Computed values

- trigonal Al₂Si₂P₃Br₃ (P31m), freestanding sheet, 4-layer slab: DFT (LDA) (remark: doubtful) ionization potential 6.29 eV
- orthorhombic rubidium iodate (RbIO₃) (Pmn2₁), (110) surface, film 10.9 angstroms in thickness: rSCAN ionization potential 6.03 eV
- monoclinic Ga₄AlP₃Sb₂(010) surface (Cm), film 6.1 angstroms in thickness: DFT-PBEsol ionization potential 5.08 eV
- YHBrI (P-3m1), sheet, 3 layers: rVV10 (remark: doubtful) ionization potential 6.09 eV
- monoclinic Ca₂ZrSnS₆(010) surface (P2₁/c), film 10.5 angstroms in thickness: PBE0@PBE ionization potential 7.05 eV
- orthorhombic cesium peroxide (CsO) (Cmce), (110) surface, film 13.3 angstroms in thickness: HSE12s ionization potential 2.76 eV
- rhombohedral Ga₄AlP₃As₂(112̄0) surface (R3m), film 3.9 angstroms in thickness: DFT-PBEsol ionization potential 5.53 eV
- orthorhombic ScSCl (Pmmn), freestanding sheet, 3-layer slab: DFT (LDA) ionization potential 6.88 eV
- tetragonal Cd₂OS(110) surface (I4̄2d), film 3.9 angstroms in thickness: DFT-HSE06 ionization potential 6.61 eV
- double perovskite Ca₂AlTaO₆(010) surface, film 8.1 angstroms in thickness: mTASK ionization potential 5.72 eV
- tetragonal lithia (Li₂O) (P4₂/mnm), (001) surface, film 9.2 angstroms in thickness: HISS ionization potential 6.35 eV
- monoclinic Sr₂In₂O₅(100) surface (C2/m), film 4.8 angstroms in thickness: mBEEF ionization potential 4.16 eV